Calculations on W₂O₂(PO₄)(P₂O₇) (space group #14) with r2SCAN+U yield an electron band mass of 7.30 mₑ. With r2SCAN+rVV10, we obtain for Li₄MnSn₂Se₇ (space group #9) an electron band mass of 0.72 mₑ. Calculations on RbFeMo₂O₈ (space group #147) with r2SCAN+U yield an electron band mass of 3.80 mₑ. With DFT-r2SCAN, we obtain for Cs₃NaZn₂H₈ (space group #164) an electron band mass of 0.53 mₑ. Calculations on Rb₂Zn(N₃)₄ (space group #29) with DFT-r2SCAN yield an electron band mass of 4.90 mₑ. Calculations on KLiAgBr₃ (space group #11) with r2SCAN+rVV10 yield an electron band mass of 0.45 mₑ. Calculations on MnAu₂F₈ (space group #14) with r2SCAN+U yield an electron band mass of 2.20 mₑ. Calculations on BiNiIn₂S₆ (space group #11) with r2SCAN+rVV10 yield an electron band mass of 1.10 mₑ. With DFT-r2SCAN, we obtain for Zr2O(AsO4)2 (space group Cmce) an electron band mass of 1.40 mₑ. With r2SCAN+rVV10, we obtain for C16H16N2O2 (space group P-1) an electron band mass of 1.90 mₑ. Calculations on Sr2Pb2HoCu3O8 (space group P21/c) with DFT-r2SCAN yield an electron band mass of 0.94 mₑ. Calculations on GdGeSbO₆ (space group #149) with DFT-r2SCAN yield an electron band mass of 0.41 mₑ. Calculations on TlZnAlF6 (space group Imma) with DFT-r2SCAN yield an electron band mass of 1.30 mₑ. With r2SCAN+rVV10, we obtain for Sn₃S₂Cl₂ (space group #12) an electron band mass of 0.27 mₑ. With DFT-r2SCAN, we obtain for Rb₂AgNbO₄ (space group #82) an electron band mass of 0.71 mₑ. Calculations on CaAlSiN3 (space group P21) with DFT-r2SCAN yield an electron band mass of 1.10 mₑ. Calculations on TlAgCa₂Cl₆ (space group #146) with r2SCAN+rVV10 yield an electron band mass of 1.00 mₑ. Calculations on ErSc₂In₃Se₆ (space group #12) with r2SCAN+rVV10 yield an electron band mass of 0.98 mₑ. Calculations on YbTaF₇ (space group #11) with DFT-r2SCAN yield an electron band mass of 13.00 mₑ. With r2SCAN+U, we obtain for ZnCr₂SnO₆ (space group #146) an electron band mass of 1.70 mₑ. Calculations on KTcF₅ (space group #15) with DFT-r2SCAN yield an electron band mass of 1.30 mₑ. Calculations on Zn₂CoWO₆ (space group #146) with r2SCAN+U yield an electron band mass of 1.80 mₑ. With r2SCAN+rVV10, we obtain for K6Na3GaP4 (space group P63/mmc) an electron band mass of 0.27 mₑ. Calculations on TeSe₃O₉ (space group #9) with DFT-r2SCAN yield an electron band mass of 3.10 mₑ.